trigonal Li2HfF6 (P-31m), V_F (q = 0), 27-atom supercell, referenced to the pure elements / SevenNet-0+D3(BJ) (machine-learned potential) / formation energy: 6.24 eV